First-principles data

Q: What does PBEsol give for the surface step with line direction [010] on the (100) plane of Pt [Fm-3m] (unreconstructed, one layer high, from the vicinal (501) surface with terraces 9.8 Å wide) (remark: such dipoles came out smaller than the few measured ones)?
A: The step dipole moment per repeat unit (positive when it reduces the work function) is 0.196 D.